Relaxed structures from a DFT study of EtSH adsorbed on Si(100)-(2×1), with one Br on each dimer atom

They can include metastable forms and reference structures, such as a clean host or a free molecule. Learned potentials proposed many of the starting structures, and made any amorphous part.

A slab (Br8C2H22SSi56), relaxed in r2SCAN+rVV10 with the first 32 atoms held:
89
Lattice="10.8715 0 0 0 10.8715 0 0 0 32" pbc="T T F"
H 0.806 0.806 5.004
H 6.24 0.804 5
H 1.912 1.912 5.004
H 7.349 1.914 5
H 3.524 3.524 5.004
H 8.958 3.522 5
H 4.63 4.63 5.004
H 10.067 4.632 5
H 0.804 6.24 5
H 6.242 6.242 5.004
H 1.914 7.349 5
H 7.348 7.348 5.004
H 3.522 8.958 5
H 8.959 8.959 5.004
H 4.632 10.067 5
H 10.066 10.066 5.004
Si 0 0 5.927
Si 5.436 0 5.927
Si 2.718 2.718 5.927
Si 8.154 2.718 5.927
Si 0 5.436 5.927
Si 5.436 5.436 5.927
Si 2.718 8.154 5.927
Si 8.154 8.154 5.927
Si 4.077 1.359 7.286
Si 9.513 1.359 7.286
Si 1.359 4.077 7.286
Si 6.795 4.077 7.286
Si 4.077 6.795 7.286
Si 9.513 6.795 7.286
Si 1.359 9.513 7.286
Si 6.795 9.513 7.286
Si 8.132 0.022 8.643
Si 5.458 2.697 8.642
Si 10.85 2.74 8.643
Si 8.176 5.414 8.643
Si 2.696 5.458 8.643
Si 0.022 8.132 8.642
Si 5.414 8.176 8.643
Si 2.74 10.85 8.642
Si 1.36 1.359 9.922
Si 4.077 4.077 9.922
Si 6.796 6.795 9.922
Si 9.515 9.514 9.92
Si 6.795 1.361 10.077
Si 9.513 4.078 10.078
Si 1.359 6.796 10.077
Si 4.077 9.514 10.078
Si 0.001 0 11.244
Si 2.72 2.717 11.243
Si 5.437 5.436 11.244
Si 8.158 8.153 11.242
Si 5.435 0.004 11.474
Si 8.154 2.719 11.476
Si 0 5.438 11.475
Si 2.716 8.158 11.475
Si 9.579 1.295 12.723
Si 4.011 1.425 12.728
Si 1.425 4.012 12.72
Si 6.73 4.143 12.728
Si 4.14 6.73 12.721
Si 9.45 6.863 12.729
Si 6.866 9.452 12.716
Si 1.294 9.583 12.729
Si 2.213 0.509 13.941
Si 0.505 2.217 13.932
Si 4.93 3.224 13.936
Si 3.222 4.932 13.929
Si 7.648 5.943 13.935
Si 5.944 7.654 13.916
Si 10.37 8.66 13.941
Si 8.661 10.369 13.934
Br 8.146 0.025 16.03
Br 5.43 2.712 16.039
Br 10.855 2.749 16.024
Br 8.139 5.441 16.043
Br 2.701 5.455 16.026
Br 0.005 8.137 16.041
Br 5.439 8.209 16.011
Br 2.699 10.851 16.041
H 2.971 8.015 17.501
H 4.795 6.176 18.283
S 2.66 8.31 18.774
H 5.034 8.562 19.075
C 4.679 6.438 19.336
C 4.282 7.893 19.497
H 3.925 5.778 19.766
H 5.633 6.249 19.835
H 4.175 8.157 20.551

A slab (Br8C2H22SSi56), relaxed in r2SCAN+rVV10 with the first 32 atoms held:
89
Lattice="10.8715 0 0 0 10.8715 0 0 0 32" pbc="T T F"
H 0.806 0.806 5.004
H 6.24 0.804 5
H 1.912 1.912 5.004
H 7.349 1.914 5
H 3.524 3.524 5.004
H 8.958 3.522 5
H 4.63 4.63 5.004
H 10.067 4.632 5
H 0.804 6.24 5
H 6.242 6.242 5.004
H 1.914 7.349 5
H 7.348 7.348 5.004
H 3.522 8.958 5
H 8.959 8.959 5.004
H 4.632 10.067 5
H 10.066 10.066 5.004
Si 0 0 5.927
Si 5.436 0 5.927
Si 2.718 2.718 5.927
Si 8.154 2.718 5.927
Si 0 5.436 5.927
Si 5.436 5.436 5.927
Si 2.718 8.154 5.927
Si 8.154 8.154 5.927
Si 4.077 1.359 7.286
Si 9.513 1.359 7.286
Si 1.359 4.077 7.286
Si 6.795 4.077 7.286
Si 4.077 6.795 7.286
Si 9.513 6.795 7.286
Si 1.359 9.513 7.286
Si 6.795 9.513 7.286
Si 8.132 0.022 8.643
Si 5.457 2.696 8.643
Si 10.85 2.74 8.642
Si 8.176 5.414 8.643
Si 2.696 5.458 8.643
Si 0.022 8.132 8.643
Si 5.414 8.176 8.642
Si 2.74 10.85 8.643
Si 1.359 1.359 9.921
Si 4.077 4.078 9.922
Si 6.795 6.796 9.921
Si 9.512 9.513 9.923
Si 6.795 1.359 10.078
Si 9.513 4.076 10.077
Si 1.359 6.795 10.078
Si 4.078 9.512 10.077
Si 0 0.001 11.243
Si 2.716 2.719 11.242
Si 5.436 5.438 11.242
Si 8.153 8.154 11.245
Si 8.155 2.717 11.475
Si -0.001 5.436 11.474
Si 2.719 8.154 11.474
Si 5.437 10.87 11.475
Si 9.577 1.292 12.727
Si 4.011 1.424 12.721
Si 1.424 4.012 12.723
Si 6.731 4.144 12.722
Si 4.141 6.729 12.724
Si 9.446 6.859 12.725
Si 6.861 9.447 12.729
Si 1.294 9.578 12.723
Si 2.212 0.507 13.93
Si 0.504 2.215 13.932
Si 4.928 3.227 13.922
Si 3.219 4.934 13.936
Si 7.647 5.942 13.936
Si 5.937 7.649 13.936
Si 10.371 8.655 13.934
Si 8.661 10.363 13.938
Br 2.731 0.001 16.032
Br 8.152 -0.001 16.04
Br 5.456 2.698 16.021
Br 10.86 2.734 16.031
Br 2.741 5.408 16.049
Br 8.161 5.429 16.035
Br 0.036 8.125 16.023
Br 5.415 8.163 16.033
H 2.747 2.779 17.825
H 4.591 4.41 18.651
H 4.752 1.672 18.885
C 2.885 2.766 18.908
H 3.315 0.657 19.05
C 3.764 1.609 19.346
H 1.894 2.696 19.36
S 3.5 4.398 19.436
H 3.898 1.607 20.427

A slab (Br8C2H22SSi56), relaxed in r2SCAN+rVV10 with the first 32 atoms held:
89
Lattice="10.8715 0 0 0 10.8715 0 0 0 32" pbc="T T F"
H 0.806 0.806 5.004
H 6.24 0.804 5
H 1.912 1.912 5.004
H 7.349 1.914 5
H 3.524 3.524 5.004
H 8.958 3.522 5
H 4.63 4.63 5.004
H 10.067 4.632 5
H 0.804 6.24 5
H 6.242 6.242 5.004
H 1.914 7.349 5
H 7.348 7.348 5.004
H 3.522 8.958 5
H 8.959 8.959 5.004
H 4.632 10.067 5
H 10.066 10.066 5.004
Si 0 0 5.927
Si 5.436 0 5.927
Si 2.718 2.718 5.927
Si 8.154 2.718 5.927
Si 0 5.436 5.927
Si 5.436 5.436 5.927
Si 2.718 8.154 5.927
Si 8.154 8.154 5.927
Si 4.077 1.359 7.286
Si 9.513 1.359 7.286
Si 1.359 4.077 7.286
Si 6.795 4.077 7.286
Si 4.077 6.795 7.286
Si 9.513 6.795 7.286
Si 1.359 9.513 7.286
Si 6.795 9.513 7.286
Si 8.133 0.021 8.643
Si 5.458 2.696 8.643
Si 10.85 2.74 8.643
Si 8.176 5.414 8.642
Si 2.697 5.458 8.643
Si 0.022 8.132 8.643
Si 5.415 8.175 8.643
Si 2.74 10.849 8.642
Si 1.359 1.357 9.921
Si 4.078 4.077 9.921
Si 6.797 6.795 9.922
Si 9.513 9.512 9.923
Si 6.796 1.359 10.078
Si 9.513 4.077 10.078
Si 1.36 6.795 10.078
Si 4.077 9.512 10.077
Si 2.719 2.716 11.241
Si 5.438 5.435 11.243
Si 8.156 8.152 11.245
Si 0.002 10.87 11.245
Si 8.156 2.717 11.475
Si 0 5.437 11.475
Si 2.718 8.155 11.475
Si 5.438 10.87 11.474
Si 9.58 1.293 12.725
Si 4.013 1.423 12.723
Si 1.424 4.009 12.72
Si 6.732 4.142 12.724
Si 4.145 6.731 12.723
Si 9.451 6.864 12.728
Si 6.863 9.447 12.724
Si 1.292 9.575 12.728
Si 2.215 0.503 13.93
Si 0.507 2.212 13.934
Si 4.934 3.221 13.931
Si 3.226 4.927 13.921
Si 7.655 5.938 13.935
Si 5.946 7.647 13.931
Si 10.37 8.657 13.949
Si 8.661 10.366 13.935
Br 8.136 0.021 16.028
Br 5.44 2.713 16.034
Br 10.866 2.727 16.034
Br 2.706 5.444 16.021
Br 8.169 5.423 16.033
Br 5.435 8.161 16.033
Br 2.733 10.859 16.031
Br 10.865 8.152 16.055
H 2.701 8.103 17.534
H 1.266 6.109 18.594
C 2.807 7.953 18.609
H 3.607 7.232 18.783
H 4.02 9.704 18.907
H 2.293 9.985 19.157
S 1.244 7.272 19.267
C 3.102 9.268 19.308
H 3.235 9.125 20.381

A slab (Br8C2H22SSi56), relaxed in r2SCAN+rVV10 with the first 32 atoms held:
89
Lattice="10.8715 0 0 0 10.8715 0 0 0 32" pbc="T T F"
H 0.806 0.806 5.004
H 6.24 0.804 5
H 1.912 1.912 5.004
H 7.349 1.914 5
H 3.524 3.524 5.004
H 8.958 3.522 5
H 4.63 4.63 5.004
H 10.067 4.632 5
H 0.804 6.24 5
H 6.242 6.242 5.004
H 1.914 7.349 5
H 7.348 7.348 5.004
H 3.522 8.958 5
H 8.959 8.959 5.004
H 4.632 10.067 5
H 10.066 10.066 5.004
Si 0 0 5.927
Si 5.436 0 5.927
Si 2.718 2.718 5.927
Si 8.154 2.718 5.927
Si 0 5.436 5.927
Si 5.436 5.436 5.927
Si 2.718 8.154 5.927
Si 8.154 8.154 5.927
Si 4.077 1.359 7.286
Si 9.513 1.359 7.286
Si 1.359 4.077 7.286
Si 6.795 4.077 7.286
Si 4.077 6.795 7.286
Si 9.513 6.795 7.286
Si 1.359 9.513 7.286
Si 6.795 9.513 7.286
Si 8.133 0.021 8.644
Si 5.458 2.696 8.643
Si 10.85 2.74 8.642
Si 8.176 5.414 8.642
Si 2.696 5.458 8.643
Si 0.022 8.133 8.643
Si 5.414 8.176 8.642
Si 2.74 10.85 8.642
Si 1.358 1.358 9.921
Si 4.077 4.077 9.921
Si 6.796 6.796 9.921
Si 9.513 9.512 9.925
Si 6.796 1.359 10.078
Si 9.513 4.077 10.077
Si 1.359 6.795 10.078
Si 4.077 9.513 10.077
Si 0.001 0 11.246
Si 2.717 2.717 11.24
Si 5.437 5.437 11.24
Si 8.153 8.153 11.247
Si 5.437 -0.001 11.474
Si 8.155 2.718 11.475
Si 10.87 5.437 11.475
Si 2.717 8.155 11.475
Si 9.579 1.294 12.728
Si 4.01 1.423 12.72
Si 1.423 4.009 12.72
Si 6.731 4.145 12.721
Si 4.146 6.732 12.72
Si 9.447 6.86 12.729
Si 6.86 9.447 12.727
Si 1.294 9.578 12.728
Si 2.216 0.505 13.937
Si 0.507 2.214 13.937
Si 4.933 3.221 13.924
Si 3.225 4.93 13.919
Si 7.647 5.941 13.938
Si 5.94 7.65 13.938
Si 10.366 8.66 13.937
Si 8.657 10.368 13.937
Br 8.137 0.011 16.033
Br 5.457 2.709 16.021
Br 10.869 2.732 16.037
Br 8.149 5.423 16.04
Br 2.69 5.46 16.014
Br 0.005 8.148 16.037
Br 5.426 8.138 16.041
Br 2.741 10.867 16.034
H 5.193 5.236 17.717
H 3.327 3.313 18.218
S 5.413 5.398 19.033
H 3.022 5.638 19.151
C 3.356 3.499 19.293
C 3.738 4.938 19.587
H 4.074 2.808 19.736
H 2.365 3.278 19.699
H 3.753 5.127 20.661
